DFT results

| Formula | Symmetry | Case | Method | Remark | Result |
|---|---|---|---|---|---|
| non-crystalline Ga<sub>2</sub>O<sub>3</sub> | - | Ga atom (bonded to 5 O; 3.94 Å from the defect) at an O vacancy holding one H (charge +1; as H on metal; the missing O was bonded to 3 Ga; nearest metals Ga at 1.9 Å, Ga at 2.0 Å, Ga at 2.4 Å, Ga at 2.8 Å and Ga at 3.6 Å) | DFT (r2SCAN) | such values missed their lab check; a learned potential made the glass | ⁷¹Ga quadrupole coupling constant (C_Q) 13.4 MHz; electric field gradient asymmetry parameter 0.16 |
| free-standing (110) slab of tetragonal (P42/nmc) HfO<sub>2</sub> with 6 cation layers | - | indexed on a 3.6 × 3.6 × 5.2 Å cell, with 2 NH3 taken up on each face per 26 Å² cell | r2SCAN+rVV10 | not checked against measurements; it may have no barrier to the lower form; only metastable | in-plane surface stress τ in the direction of the 5.04 Å cell vector (positive in tension) -1.76 N/m; surface stress perpendicular to the 5.04 Å cell edge (tensile positive) -2.02 N/m; shear surface stress along the 5.04 Å cell edge (absolute value) 0.01 N/m |
| 4H-SiC(0001)–H (one H per topmost Si) after I substitution at 12.2 sites per nm² | - | removal of one surface atom as SiI4(g), 0.98 nm² cell | HSE06//r2SCAN+rVV10 | not checked against measurements; a rebuilt layer, which a real surface needn't reach; an upper bound; on the hexagonally stacked one of this polytype's two terraces | energy required for removal at the least strongly held site found, any ligands being taken from the surface -1.01 eV |
| monoclinic ZrO2 | P21/c | Mg on Zr's site next to Ti on Zr's site, charge -1, spin 1/2, about C1 symmetry, nucleus: Zr with 7 O at 2.03 to 2.26 Å, 2.21 Å from the atom with the most spin | hybrid DFT (HSE06) | this charge is never the stable one; the isotropic part is numerically unsure by about 3 MHz; the isotropic part lacks core polarization | A(⁹¹Zr) principal value (smallest in magnitude) 10.7 MHz; ⁹¹Zr principal hyperfine coupling constant of intermediate magnitude 11.1 MHz; ⁹¹Zr principal hyperfine coupling constant of largest magnitude 12.8 MHz |
| germanium nitride | P6<sub>3</sub>/m | β-Si3N4-type structure, in tension along [0001], other stresses relaxed | DFT (r2SCAN) | - | separation of the germanium–nitrogen neighbours most extended by the load at 0% applied tensile strain 1.840 Å; separation of the germanium–nitrogen neighbours most extended by the load at 1% applied tensile strain 1.848 Å; separation of the germanium–nitrogen neighbours most extended by the load at 2.5% applied tensile strain 1.860 Å; separation of the germanium–nitrogen neighbours most extended by the load at 5% applied tensile strain 1.881 Å; separation of the germanium–nitrogen neighbours most extended by the load at 7.5% applied tensile strain 1.903 Å; separation of the germanium–nitrogen neighbours most extended by the load at 10% applied tensile strain 1.925 Å |
| RhCl adsorbed on the Si-terminated (011) surface of MnP-type RhSi (axes b < a < c) with 3.8 Cl per nm² adsorbed beforehand | - | 1.58 nm² cell | optB88-vdW//rev-vdW-DF2 | the same calculation in rev-vdW-DF2 missed its lab check on clean surfaces; an adsorbed state may be short-lived | adsorption energy difference from the bare surface (positive if weaker) -0.02 eV |
| B-doped Σ9 (221)[1-10] symmetric tilt grain boundary in bcc W | - | one solute atom per 0.90 nm² | DFT (r2SCAN) | not checked against measurements | E<sub>FS</sub>^seg (interstitial site in bulk W, solute unmoved by the cleavage, negative = binding) -1.44 eV |
| rutile tin dioxide | - | Ga–Ga defect pair (Ga<sub>Sn</sub>–Ga<sub>Sn</sub>), charge -1, spin 1/2, about Cs symmetry, nucleus: Sn with 6 O at 2.04 to 2.18 Å, 2.18 Å from the atom with the most spin | r2SCAN on HSE06 geometries | the isotropic part lacks core polarization | ¹¹⁹Sn isotropic hyperfine parameter 157 MHz; anisotropic part (A∥ − a)/2 of the ¹¹⁹Sn hyperfine interaction 7.39 MHz |